Cu3Ga3S3Te2Se (P31m)
functional: r2SCAN+D3(BJ)
ΔH_f: -0.3 eV per atom

half-Heusler LaPtBi (F-43m)
functional: HSE
remark: doubtful: it includes the strain energy of another functional's geometry
ΔH_f: -1.3 eV per atom

Ga5P2AsSb2 (R3m)
functional: DFT-LDA
remark: doubtful: it includes the strain energy of another functional's geometry
ΔH_f: -0.2 eV per atom

Ta2S5 (C2/c)
functional: AM05
remark: doubtful: it includes the strain energy of another functional's geometry
ΔH_f: -0.8 eV per atom

ordered InAs0.6Sb0.4 (R3m, No. 160)
functional: r²SCAN
ΔH_f: -0.3 eV per atom

In2GaAl3As4Sb2 (Cm, No. 8)
functional: GGA-PBEsol
ΔH_f: -0.2 eV per atom

Cd4ZnSeTe4 (R3m, No. 160)
functional: HSE
ΔH_f: -0.6 eV per atom

Cd3Zn4Te7 (R3m, No. 160)
functional: PET-OMat-S (machine-learned potential)
ΔH_f: -0.5 eV per atom

In3Al3P5As (P3m1, No. 156)
functional: GGA-PBEsol
ΔH_f: -0.3 eV per atom

TiNb3C2P2 (P3m1)
functional: optPBE-vdW
ΔH_f: -0.9 eV per atom

SnPbSi (P-3m1, No. 164)
functional: DFT-LDA
ΔH_f: 0.4 eV per atom

LiTlI2 (Cmcm, No. 63)
functional: GGA-PBEsol
ΔH_f: -1.0 eV per atom

HfZrN (Pmn2_1, No. 31)
functional: MACE-MPA-0 (machine-learned potential)
ΔH_f: -1.3 eV per atom

Sc2Fe3Ir (R-3m, No. 166)
functional: mBEEF
remark: doubtful: it includes the strain energy of another functional's geometry
ΔH_f: -0.5 eV per atom

LaIrP (I4_1md, No. 109)
functional: DFT-LDA
ΔH_f: -1.2 eV per atom

In2AgZn (Pm)
functional: PET-OMAD-S (machine-learned potential)
ΔH_f: 0.0 eV per atom

IrAuIn2 (Fm-3m, No. 225)
functional: PBEsol+SOC
ΔH_f: 0.0 eV per atom

RbAg2CuS2 (I4/mmm, No. 139)
functional: MACE-MPA-0 (machine-learned potential)
ΔH_f: -0.4 eV per atom

SrPtWO6 (P312, No. 149)
functional: HSE
ΔH_f: -1.9 eV per atom

LiGeP2 (I-42d)
functional: GGA-PBEsol
ΔH_f: 0.0 eV per atom

Y3TaSe7 (Cmcm)
functional: r2SCAN+D3(BJ)
remark: doubtful: it includes the strain energy of another functional's geometry
ΔH_f: -1.6 eV per atom

KScS2 (P-3m1, No. 164)
functional: OFR2
ΔH_f: -1.9 eV per atom

TiCdGa2 (P4/mmm, No. 123)
functional: HSE
ΔH_f: -0.2 eV per atom

Y2Ru2Ga (Immm, No. 71)
functional: SevenNet-0 (machine-learned potential)
ΔH_f: -0.6 eV per atom

In2P2S2Te5Se (P1, No. 1)
functional: GGA-PBEsol
ΔH_f: -0.1 eV per atom

TiTa2W3 (Cmm2, No. 35)
functional: GGA-PBEsol
ΔH_f: 0.0 eV per atom

Sc4BiSb3S4 (I4mm, No. 107)
functional: vdW-DF-C09
remark: doubtful: it includes the strain energy of another functional's geometry
ΔH_f: -1.4 eV per atom

EuMoCoP2 (I-4m2, No. 119)
functional: MACE-MPA-0 (machine-learned potential)
ΔH_f: -0.7 eV per atom

SnHgZn3S3Te2 (Cm, No. 8)
functional: vdW-DF-cx
remark: doubtful: it includes the strain energy of another functional's geometry
ΔH_f: -0.4 eV per atom

ordered Ta0.75Nb0.25W (Pmm2, No. 25)
functional: HSE
remark: doubtful: it includes the strain energy of another functional's geometry
ΔH_f: 0.1 eV per atom

Au5In (P-62m)
functional: r2SCAN+SOC
ΔH_f: -0.1 eV per atom

K4Li4TeSe3 (Pm, No. 6)
functional: optPBE-vdW
ΔH_f: -1.2 eV per atom